Calculated properties

DFT-PBEsol predicts that Rh2BaSb (R-3m, rhombohedral) has a bulk modulus K of 69 GPa.

rev-vdW-DF2 gives Sc2TeSe (P-6m2, hexagonal) (remark: doubtful: it includes the strain energy of another functional's geometry) an E − E(P63/mmc) of 71.19 meV/atom.